First-principles data

ZrGeO₄ (#141) / LAK / theoretical band-gap energy: 5.33 eV
LuAgSSe (#166) / r2SCAN / theoretical direct band gap: 1.945 eV
PbHg₂SeTe₂ (#156) / r2SCAN+rVV10 / mass per unit volume: 9.325 g/cm3 / average nearest-neighbor distance ⟨dNN⟩: 2.998 angstrom / unit-cell edge length a: 4.308 angstrom / c-axis length: 10.44 angstrom / mean first-shell distance ⟨R⟩ for the Hg site: 2.993 angstrom
CaHg2Sb2 (P-3m1) / LDA (remark: without LO-TO splitting) / ω_max(Γ): 149 cm⁻¹